## anatase-type zirconia (No. 141)
PET-OMAD-S (machine-learned potential) results
C11: 320.0 GPa
C12: 105.8 GPa
C13: 136.9 GPa
C33: 204.9 GPa
C44: -1.58 GPa

## wurtzite GeC (P63mc), +2% biaxial strain in the (0001) plane
PBEsol results
remark: without LO-TO splitting
maximum zone-center phonon frequency (no LO-TO splitting): 746 cm⁻¹